When I-42d ZnSnAs2(110) on I-42d CdGeAs2(110) is calculated with r²SCAN+rVV10, the work of separation is 1.49 J/m^2, the minimum film–substrate interatomic distance is 2.45 Å and the potential step due to the interface dipole is 0.04 eV.
We ran r²SCAN+rVV10 on cubic Ge(110) on a tetragonal AlInP2(112) [zincblende (110)] substrate, coincidence cell 2 (remark: not checked against measurements) and found that its valence band step from AlInP2 to Ge is 1.13 eV and its conduction band step from AlInP2 to Ge is -0.31 eV.